First-principles data

We ran r²SCAN on an O atom (neighbours Ga at 1.82 Å (which has 4 O), In at 2.10 Å (4 O), In at 2.12 Å (5 O); 3.36 Å from the defect) at an O vacancy with one H 3.8 Å away (charge 0; as H on metal; the missing O was bonded to 1 In and 2 Zn; the metals nearest to the vacant site are Zn at 1.8 Å, In at 1.9 Å, Zn at 2.1 Å, Zn at 2.5 Å and Zn at 3.2 Å) in low-density a-InGaZnO₄ (ρ = 5.24 g/cm³) (remark: a learned potential made the glass; this form is never the stable one in HSE06) and found that its spin-up minus spin-down s-electron count in the atomic PAW sphere is 0.006 electrons and its l = 1 projected spin population in the atom's PAW augmentation sphere is 0.056 electrons.